Ca-Pd-Ag compound Ca<sub>6</sub>Pd<sub>5</sub>Ag (space group Cmmm), (010) surface plane, 14.9 Å film / HSE06 (remark: doubtful) / density of states within about 0.2 eV of the Fermi level 0.299 states/eV per atom
Ca-Mg-Ga compound Ca<sub>3</sub>Mg<sub>2</sub>Ga<sub>4</sub> (space group C2/m) / PBEsol / elastic Debye temperature 292.9 K
Ag2HgSiS4 (space group I-42m) / LDA / volume 21 Å³ per atom
Na<sub>4</sub>Al<sub>2</sub>Sc<sub>2</sub>Te<sub>5</sub>Se<sub>3</sub> (space group Cm) / HSE06 / energy of formation -1.2 eV per atom
MgGa2HfO6 (space group R3), Zn substituting for Mg, 1 in 4 / HSE06 / calculated widest gap near the Fermi level 5.211 eV / calculated gap between filled and empty levels 5.211 eV
MnHfF6 (space group R-3), (10-10) surface, 6.7 Å film / PBEsol+U (remark: doubtful: it includes the strain energy of another functional's geometry) / surface energy 0.4 J/m²
Sc<sub>3</sub>Rh<sub>7</sub>P<sub>4</sub> (scandium rhodium phosphide) (space group C2/m), neutral vacancy on the P sublattice (5-fold site), 28-atom cell / vdW-DF-C09 / density of states within about 0.4 eV of the Fermi level 0.503 states/eV per atom
Ba4Ag3Cu (space group Pmm2), neutral Ba vacancy (next to 3 Ag and 4 Cu), 32-atom cell, from the pure elements / HSE06 (remark: doubtful: it includes the strain energy of another functional's geometry) / defect formation energy 1.4 eV
LaY<sub>3</sub>O<sub>6</sub> (lanthanum yttrium oxide) (space group R3), neutral vacancy on the O sublattice (site 2 of 2), 30-atom cell / HSE06 / calculated widest gap near the Fermi level 3.322 eV / calculated gap between filled and empty levels 1.900 eV
NaTeAsO<sub>5</sub> (space group P-1) / MACE-MPA-0 (machine-learned potential) / energy of formation -1.5 eV per atom
TiCu2Ge (space group P4/mmm), Si substituting for Ge, 12.5% Si / PBEsol / density of states within about 0.4 eV of the Fermi level 0.583 states/eV per atom
NaSr<sub>3</sub>TaO<sub>6</sub> (sodium strontium tantalum oxide) (space group R-3c), neutral vacancy on the Na sublattice, 44-atom cell / r2SCAN / mean outward shift of the defect site's first shell of neighbours 0.065 Å / largest shift of a host atom 0.155 Å
Ag-Cu-In compound Ag<sub>8</sub>CuIn<sub>5</sub> (space group P3m1) / r2SCAN / density of states within about 0.4 eV of the Fermi level 0.305 states/eV per atom
MgGaAlSe<sub>2</sub>STe (space group P1) / r2SCAN / shear modulus (Hill average) 20.64 GPa / Young's modulus (Hill average) 52.47 GPa / energy of mixing from MgGaAlSe3Te and MgGaAlS3Te in the P1 structure 2.089 meV/atom / Poisson's ratio (Hill average) 0.271 / longitudinal speed of sound in a polycrystal 4.083 km/s / transverse speed of sound in a polycrystal 2.289 km/s
LaRu<sub>2</sub>Ga<sub>2</sub>B (lanthanum ruthenium gallium boride) (space group P4/mmm), neutral Ga-on-B antisite defect, 24-atom cell, from the pure elements / r2SCAN / defect formation energy 1.8 eV
Hf2MoPt (space group P4/mmm), V substituting for Hf, 1 in 16 / r2SCAN / lattice constant a 3.322 Å / lattice constant c 6.456 Å / mean distance from the doped site to its 14 nearest neighbours 3.003 Å / change in volume per atom -1.141 %